{"compound": "diamond NV⁻ (back-site Si, ¹³C abundance 0.8%, ²⁹Si abundance 7%) at strain ε = (0, 0, +1)%", "method": "VASP (PBE) and PyCCE", "C-13 Fermi contact constant AFC at C1 [MHz]": 102, "number of nuclear memories per center": 0.295, "FID time T2* [µs]": 2.97, "spin-echo coherence time [ms]": 1.23}